First-principles data

- Ba5Ca (space group P4/mmm), (110) surface, 10.3 Å film: r2SCAN+SOC density of states within about 0.2 eV of the Fermi energy 1.441 states/eV per atom